DFT results

DFT-r2SCAN run on zincblende ZnS, P_S defect, charge +3, C1 symmetry, local vibrational mode: the 2nd highest of 4 found about its light atoms, mainly a stretch of S-P (remark: the defect has a further local mode, which wasn't calculated; the cell may be too small) finished: Δω_harm (³²S → ³⁴S, one S at 2.19 Å from the defect P atom) = -5.1 cm⁻¹
DFT-r2SCAN run on zincblende GaSb (#216), H_i defect, charge +1, C3v symmetry, local vibrational mode: the highest of 2, mainly a stretch of Sb-H (remark: rough, as the stretch pulls hard on its neighbours) finished: change in harmonic wavenumber upon deuteration at the defect's H site = -518.7 cm⁻¹, H/D wavenumber ratio in the harmonic approximation on deuteration of the defect = 1.411
DFT-r2SCAN run on ferroelectric orthorhombic HfO2, Ta_Hf-N_O pair, charge 0, at a 4-fold site of O, C1 symmetry, local vibrational mode: the only one (remark: its lab check passed, but had no case like this; may lie within the host's longitudinal optical band) finished: harmonic wavenumber shift Δν for ¹⁸O-for-¹⁶O substitution at one oxygen atom 2.49 Å from the defect's nitrogen = -6.3 cm⁻¹
DFT-r2SCAN run on baddeleyite (ZrO2), Si_Zr-N_O pair, charge -1, at a 4-fold site of O, C1 symmetry, local vibrational mode: the 2nd highest of 3 (remark: its lab check passed, but had no case like this; may lie within the host's longitudinal optical band) finished: ²⁸Si→³⁰Si isotope shift of the harmonic frequency for the defect's Si atom = -3.6 cm⁻¹, harmonic ¹⁴N → ¹⁵N isotope shift for the defect N atom = -3.0 cm⁻¹
DFT-r2SCAN run on wurtzite AlN (#186), V_Al-Si_Al pair, charge 0, C1 symmetry, local vibrational mode: the only one, mainly a stretch of N-Si finished: ²⁸Si→³⁰Si isotope shift of the harmonic frequency for the defect's Si atom = -6.9 cm⁻¹, harmonic ¹⁴N → ¹⁵N isotope shift for an N atom 1.69 Å from the defect Si atom = -22.0 cm⁻¹
DFT-r2SCAN run on bixbyite In2O3, Si_In-F_O pair, charge +2, C1 symmetry, local vibrational mode: the 3rd highest of 5 (remark: its lab check passed, but had no case like this) finished: ²⁸Si→³⁰Si isotope shift of the harmonic frequency for the defect's Si atom = -8.3 cm⁻¹
DFT-r2SCAN run on wurtzite GaN, F_i-Si_Ga pair, charge 0, Cs symmetry, local vibrational mode: the 5th highest of 10 found about its light atoms, mostly of atoms other than the defect's Si and F (remark: further local modes may be missing; may lie within the host's longitudinal optical band) finished: ²⁸Si→³⁰Si isotope shift of the harmonic frequency for the defect's Si atom = -1.7 cm⁻¹
DFT-r2SCAN run on 4H-SiC, native C interstitial paired with a vanadium-for-Si substitution, 4H polytype, charge 0, Cs symmetry, local vibrational mode: the 2nd highest of 3, an asymmetric Si-C-V stretch (remark: may lie within the host's longitudinal optical band) finished: change in harmonic wavenumber when the defect's carbon-12 atom is replaced by carbon-13 = -20.4 cm⁻¹
DFT-r2SCAN run on HfZrO4 (#7), O_i-O_i pair, polar orthorhombic phase, Hf and Zr in alternate (001) planes, charge +2, at a 3-fold site of O, C1 symmetry, local vibrational mode: the highest of 3, mainly a stretch of O-O (remark: its lab check passed, but had no case like this; the structure may be metastable in r2SCAN) finished: isotope shift of the harmonic wavenumber for ¹⁸O in place of ¹⁶O at a nearby O and the O with the shortest nearest-neighbour distance of the defect's 3 = -28.8 cm⁻¹, ν_harm(¹⁸O) − ν_harm(¹⁶O) for substitution of one oxygen atom 1.46 Å from the O of the defect = -22.8 cm⁻¹
DFT-r2SCAN run on diamond-cubic Ge (Fd-3m), C on Ge's site next to interstitial H, at the measured lattice, charge 0, C3v symmetry, local vibrational mode: the 3rd highest of 4, 2-fold degenerate finished: change in harmonic wavenumber upon deuteration at the defect's H site = -25.2 cm⁻¹, H/D wavenumber ratio in the harmonic approximation on deuteration of the defect = 1.049, change in harmonic wavenumber when the defect's carbon-12 atom is replaced by carbon-13 = -18.2 cm⁻¹
DFT-r2SCAN run on wurtzite ZnO (P63mc), Al on Zn's site next to Li on Zn's site, charge 0, Cs symmetry, local vibrational mode: the 5th highest of 10, in a phonon gap (remark: its lab check passed, but had no case like this) finished: harmonic wavenumber shift Δν for ¹⁸O-for-¹⁶O substitution at one oxygen atom 1.96 Å from the defect's lithium = -1.7 cm⁻¹
DFT-r2SCAN run on rhombohedral perovskite LaAlO3, V_Al-N_O pair, charge +2, C1 symmetry, local vibrational mode: the 3rd highest of 3 found about its light atoms (remark: its lab check passed, but had no case like this) finished: harmonic ¹⁴N → ¹⁵N isotope shift for the defect N atom = -5.1 cm⁻¹
DFT-r2SCAN run on beta-Ga2O3 (#12), Zn_Ga-Si_Ga pair, charge +1, at a 4-fold site of Ga, C1 symmetry, local vibrational mode: the 2nd highest of 4, mainly a stretch of O-Si (remark: its lab check passed, but had no case like this) finished: ²⁸Si→³⁰Si isotope shift of the harmonic frequency for the defect's Si atom = -10.0 cm⁻¹, harmonic wavenumber shift Δν for ¹⁸O-for-¹⁶O substitution at one oxygen atom 1.65 Å from the defect's silicon = -13.7 cm⁻¹